{"formula": "(110) B20 PtAl surface", "sg": "P2₁3, no. 198", "case": "10.3-Å-thick slab", "xc": "r²SCAN", "WF [eV]": 4.64}
{"formula": "ordered Sn₀.₁₂₅Si₀.₈₇₅", "sg": "P4̄m2, no. 115", "case": "substitutional Ga impurity at the Si site (site 3 of 4), x_Ga = 7.14%", "xc": "r²SCAN", "calculated largest energy gap near the Fermi level [eV]": 0.482, "calculated ε(lowest unoccupied) − ε(highest occupied) [eV]": 0.000}
{"formula": "ordered Sn₀.₅Si₀.₅O₂", "sg": "P4̄2₁m, no. 113", "xc": "HSE06@PBE", "calculated bandgap energy [eV]": 3.58}
{"formula": "InGaTe2", "case": "neutral In vacancy (site 2 of 2) in a sheet, 36-atom cell", "xc": "PBE", "total magnetic moment per cell [μB]": 1, "maximum local spin moment [μB]": 0.118}